Calculated properties

| Crystal | Symmetry | System | Functional | Remark | Result |
|---|---|---|---|---|---|
| C54 titanium digermanide | Fddd, orthorhombic | dilute-limit Se incorporation | r2SCAN | it replaces Ge; with a chemical potential of 0.0 eV for the replaced atom | impurity solution energy relative to its pure element -0.14 eV |
| zinc-blende GaAs | F-43m | C on As's site next to Zn on Ga's site | r2SCAN | - | ΔE relative to the closest pair (lowest found, q = -2, d = 4.7 Å) -0.12 eV |
| Ag2BeSnS4 | I-42m | (001) surface, ending in half a plane of Ag over 2 S, from the bulk band edges | HSE06 | - | electron affinity 3.7 eV |
| Ag3BiS3 | P21/c, monoclinic | S vacancy (V_S), 4e (0.44, 0.66, 0.6) | DD-RSH-CAM | further charges may be stable | transition level ε(+2/0) measured from the VBM 0.77 eV; transition level ε(+2/0) measured down from the CBM 1.34 eV; transition level ε(0/−2) measured from the VBM 1.76 eV; transition level ε(0/−2) measured down from the CBM 0.35 eV |
| Dy2Co(SO4)2(TeO3)2 | P-1 | (001) surface, ending in Dy over O | r2SCAN+U | 4f moments left out | μ_loc (topmost Co atoms) 2.53 Bohr magnetons |
| distorted antiperovskite Ca3AsN | - | C atom occupying a N lattice site (C_N), in the growth regime where the defect forms most readily | r2SCAN with HSE06 band edges | - | formation energy with the Fermi level at midgap 1.70 eV |
| CsKMo3O10 | P-1 | (010) surface, ending in K over O, from the bulk band edges | r2SCAN | - | ionisation energy 6.4 eV |
| Ba2CaBi2 | Cmc21, orthorhombic | native Bi interstitial (Bi_i), in the growth regime where the defect forms most readily | r2SCAN+rVV10 with HSE06 band edges | - | formation energy in the +3 charge state with the Fermi level at the valence band maximum 1.09 eV; formation energy in the +2 charge state with the Fermi level at the valence band maximum 1.06 eV; formation energy in the +1 charge state with the Fermi level at the valence band maximum 1.14 eV; formation energy in the 0 charge state with the Fermi level at the valence band maximum 1.80 eV; formation energy in the -1 charge state with the Fermi level at the valence band maximum 2.48 eV; formation energy in the -2 charge state with the Fermi level at the valence band maximum 4.34 eV |
| Li2AuSn2(101) | I41/amd, tetragonal | terminated by Li over Au | r2SCAN | - | direction-averaged surface stress (tensile positive) 0.4 N/m |
| zinc telluride | F-43m, cubic | P-H pair (P_Te–H_i) | HSE06 | - | complex binding energy for P_Te^-1 + H_i^+1 ⇌ (P_Te–H_i)^0 (positive = bound) 1.32 eV; complex binding energy for P_Te^-1 + H_i^-1 ⇌ (P_Te–H_i)^-2 (positive = bound) -0.28 eV |
| Ba2(BO3)Br | P-3m1, trigonal | Br on the O site (Br_O) | HSE06 | - | transition level ε(+1/0) measured from the VBM 3.03 eV; transition level ε(+1/0) measured down from the CBM 1.86 eV; transition level ε(0/−1) measured from the VBM 3.47 eV; transition level ε(0/−1) measured down from the CBM 1.41 eV |
| C24H32CuN4O6(011) | P-1, triclinic | terminated by H (out of 3 H) over 2 H (out of 3 H) and 2 H | r2SCAN+rVV10 | - | direction-averaged surface stress (tensile positive) 0.2 N/m |